DFT results

With PET-OMAD-S (machine-learned potential), we obtain for P on the C site in tantalum carbide (TaC) (I4/mmm) (-1.6% biaxial strain in the (001) plane, 1/16 doping) a ΔE_sub of 2.2 eV.
Calculations on Zn substituting for In in Mg2NbIn (P4/mmm) (1 in 8) with r2SCAN+SOC (remark: doubtful: it includes the strain energy of another functional's geometry) yield a ΔE_sub of 0.4 eV.
Calculations on Pb on the In site (site 2 of 2) in Gd₃InO₆ (R3̄) (substitution level 1/4) with r2SCAN yield a ΔE_sub of 2.6 eV.
Calculations on F substituting for N (site 1 of 3) in Zr6N5 (C2/m) (1 in 15) with LDA (remark: doubtful: it includes the strain energy of another functional's geometry) yield a ΔE_sub of 1.1 eV.
With AM05, we obtain for Zr on the vanadium site in vanadium disilicide (VSi₂) (P3₂12) (substitution level 1/9) (remark: doubtful: it includes the strain energy of another functional's geometry) a ΔE_sub of 0.6 eV.
Calculations on Mn substituting for Cu in NpCu2Ge2 (I4/mmm) (1 in 10) with SevenNet-0 (machine-learned potential) yield a ΔE_sub of -0.3 eV.
Calculations on a Sb substitutional in body-centered cubic gold (substitution level 1/32) with HSE06 (remark: doubtful: it includes the strain energy of another functional's geometry) yield a ΔE_sub of 0.3 eV.
Calculations on As substituting for S (site 1 of 4) in W3SnS4Se4 (Pm) (1 in 8) with rVV10 yield a ΔE_sub of 1.8 eV.